## Na2CdGeTe2Se2 (C2, monoclinic)
r²SCAN results
average distance from the Na site to its 4 nearest neighbors: 3.093 angstrom

## Ga2AlP2As (Cm, monoclinic)
PET-OMAD-S (machine-learned potential) results
θD from elastic constants: 387.1 K